First-principles data

Within PBEsol + a wind-force scattering model, the hop of a single Ga impurity into an adjacent Mo vacancy in molybdenum (Mo) (space group No. 229) (2.73 Å jump with fractional vector 0.5, 0.5, 0.5) (remark: the same calculation in r2SCAN missed its lab check; its sign is often wrong in transition metals) is found to have an electron-wind coefficient K, the wind's effective charge times the resistivity (negative if pushed along the electron flow) (current along the jump) of 39 μΩ cm.